DFT results

According to r2SCAN, a (11$\bar{2}$0) slab of yttrium scandate in P6$_3$cm, No. 185 (top layer Sc$_3$O$_6$, then Y$_6$O$_6$, from the bulk band edges) has an electron affinity of 2.16 eV.

According to HSE06, a (001) slab of monoclinic yttrium oxyhydroxide (top layer O, then H, from the bulk band edges) has an electron affinity of -0.21 eV.

At the r2SCAN level, a (11$\bar{2}$0) slab of LaAgZnAs$_2$ in P3m1, No. 156 (top layer LaAgZnAs$_2$, then LaAgZnAs$_2$, from the bulk band edges) shows an electron affinity of 3.33 eV.

According to r2SCAN+rVV10, a randomly substituted solid solution of Bi$_{1.5}$Cr$_{0.5}$S$_3$ in P1, No. 1 (remark: The cell didn't keep the structure that is given, since its atoms moved up to 1.3 Å from their sites, so its values are those of a distorted form) has a mean sizes of spin moments in atomic spheres (Cr) of 2.79 μB.

At the r2SCAN+rVV10 level, a (100) slab of K$_2$AuSb in Cmcm, No. 63 (top layer K, then AuSb) shows a surface energy of 0.30 J/m2.

At the r2SCAN with HSE06 band edges level, substitutional chlorine on the oxygen site in alpha-Ga$_4$GeO$_8$ (Wyckoff 4i, x = 0.35, y = 0, z = 0.54, growth conditions giving the defect its lowest formation energy) (remark: further charges may be stable) shows a formation energy with Fermi level in mid gap of 0.92 eV.

At the r2SCAN level, a self-trapped electron in GaAlN2 in P3m1 (remark: no self-trapped carrier was found) shows a trapping energy of 0.00 eV.

At the r2SCAN level, a (001) slab of La$_2$AuP$_2$O in C2/m, No. 12 (top layer O, then La) shows a work function of 2.65 eV.

At the r2SCAN level, the Co_Ta + Ta_Co antisite pair in Ta$_3$Co$_3$C in Fd$\bar{3}$m, No. 227 (charge: 0) shows an energy to exchange two nearby atoms of 1.18 eV.

According to r2SCAN with HSE06 band edges, substitutional molybdenum on the tantalum site in Ta$_2$Ni$_3$S$_8$ in Pbam, No. 55 (optimal growth conditions for forming the defect) (remark: further charges may be stable) has a formation energy with Fermi level in mid gap of 0.32 eV.

According to r2SCAN with HSE06 band edges, substitutional titanium on the tantalum site in Sr$_2$NdTaO$_6$ in P2$_1$/c, No. 14 (remark: further charges may be stable) has an emission width at 300 K (electron capture at charge 0) of 0.63 eV.

According to HSE06, substitutional zirconium on the yttrium site in Y$_3$ONS$_2$ in C2/m, No. 12 (site multiplicity 4, Wyckoff letter i, coordinates 0.39, 0, 0.06) (remark: further charges may be stable) has a transition level above valence band (+1/0) of 3.16 eV and a transition level below conduction band (+1/0) of 0.07 eV.